First-principles data

otherwise H-passivated Si(001)-2×1 surface, reaction SiH2Cl2(g) → SiH2Cl* + Cl* (dissociative adsorption) at neighbouring atoms of two dimers in one row (bare Si and bare Si), slab model with a 2.36 nm² lateral cell | transition-state theory on r2SCAN+rVV10 (remark: this method missed its lab check on barriers) | log rate (base 10, s⁻¹ per free site) with the gas at 1 Torr as the initial state, at 400 °C 1.1 | log rate (base 10, s⁻¹ per free site) with the gas at 1 Torr as the initial state, at 600 °C 1.2 | log rate (base 10, s⁻¹ per free site) with the gas at 1 Torr as the initial state, at 800 °C 1.4 | log rate (base 10, s⁻¹ per free site) with the gas at 1 Torr as the initial state, at 1000 °C 1.5 | log10[k(400 °C)/s⁻¹], starting from the adsorbed state 9.4 | log10[k(600 °C)/s⁻¹], starting from the adsorbed state 10.0
electron-induced heterolytic cleavage SiHFI$_{2}$ → SiHI$_{2}$⁺ + F⁻ in the gas phase | r2SCAN-D4//ωB97X-D3(BJ) (remark: not checked against measurements) | minimum energy thermochemically required for the reaction at 0 K 10.33 eV
reaction Ru(Me-amd)(CO)* → Ru(CO)* + Me-amd* on Ru(0001), Me-amd: N,N'-dimethylacetamidinate | optB88-vdW//rev-vdW-DF2 (remark: the same calculation in rev-vdW-DF2 missed its lab check) | forward activation barrier from the adsorbed reactant 0.50 eV
cleavage of fluorine from surface-bound SiF$_{2}$I, with SiFI and F both staying adsorbed, on Mo$_{3}$Si(110) terminated by silicon | rev-vdW-DF2 (remark: this method missed its lab check) | forward activation barrier from the adsorbed reactant 0.80 eV
amorphous mixed oxide of indium, gallium and zinc in the atomic proportions 5:1:6, O atom (bonded to 2 In and 2 Zn; 2.92 Å from the defect) at interstitial H (charge -1; as a hydroxyl; nearest metals Zn at 2.3 Å, Zn at 2.3 Å, Zn at 2.5 Å, In at 2.6 Å and Ga at 2.7 Å) | HSE06 on r2SCAN geometries (remark: such values missed their lab check; a learned potential made the glass; it may ionize in a larger cell; metals trap two of the electrons, and in HSE06 such forms are almost never as stable as charge +1; includes a lasting rearrangement of the glass; the sign means little, as η is near 1) | ¹⁷O QCC (C_Q) 4.37 MHz
InSb, Si in an interstitial position (Si$_{i}$) | DD-RSH-CAM + a hydrogenic model with r2SCAN's band mass (remark: an unsure finite-size correction; a lower state may be missing; spin-orbit coupling matters here, and is left out; this method missed its lab check) | transition level ε(+2/+1) measured from the VBM 0.44 eV | transition level ε(+2/+1) measured down from the CBM 0.00 eV | transition level ε(+1/0) measured from the VBM 0.44 eV | donor ionization energy (+1/0) 0.00 eV
2H-MoSe$_{2}$, Si in an interstitial position (Si$_{i}$) | HSE06 | shortest Si–Mo bond length, q = 0 2.25 angstrom | shortest Si–Se bond length, q = -2 2.09 angstrom
second TS of hydrolytic In–As bond scission by H2O in aqueous In(OH)$_{2}$(H$_{2}$O)-AsH$_{2}$ (a molecular model of InAs), 3 further explicit waters, in pure water, hydrolysis; at this point: In-As breaks | B3LYP-D4/C-PCM | d(In–As) for the bond to the leaving group 3.551 angstrom | imaginary-mode frequency ν$_{i}$ (magnitude) 47 cm⁻¹